Calculated properties

formula, symmetry, functional, Debye temperature from elastic wave velocities [K]
Pt₂Al, Pnma, r2SCAN, 282.2
Ru₃Rh₂CoAl₆, Immm, PBEsol, 567.5
WNi2, P6/mmm, PBEsol, 412.9
LaPdCuSn₂, P2₁/m, PBEsol, 225.2
V₆CrOs₅, Immm, PET-OMat-S (machine-learned potential), 419.0
Al2B3P4As, R3m, PBEsol, 649.6
Sc2InS, R3m, PBEsol, 378.5
Ta₂MoMnRu₂, I4mm, MACE-MPA-0 (machine-learned potential), 302.2
Zr₄C₂NO, Cmmm, BEEF-vdW, 654.1
CaCu₂Al, R3̄m, PBEsol, 353.7
Zr₂Ta₃Ge₄, P2₁/c, PBEsol, 393.4
Zr₃RuO, Cmcm, r2SCAN, 390.6
ordered ZrIn₀.₅Al₀.₅, P4/mmm, PBEsol, 348.3
RbAgAu₂Se₂, C2/m, HSE06, 89.52
Ta₅Ni, Cmmm, PET-OMat-S (machine-learned potential), 227.8
La3Ag2, Fmmm, PBEsol, 173.3
CrIrAl₂, Fm3̄m, r2SCAN, 361.5
Cs₂Ga₂P₂O, C2/m, SevenNet-l3i5 (machine-learned potential), 174.8
ZrIn₂Ga, I4/mmm, PBEsol, 340.4
PbCdSn₂Se₃S, Cm, PET-MAD-S 1.6 (machine-learned potential), 176.2
Pd₂AgGa, P4/mmm, PBEsol, 293.9
MgCuAgZn₆, Cm, PET-OMat-S (machine-learned potential), 202.6
Cs2AlH4F, P4/mmm, SevenNet-l3i5 (machine-learned potential), 214.2
Nb₅Rh, P2/m, PBEsol, 346.0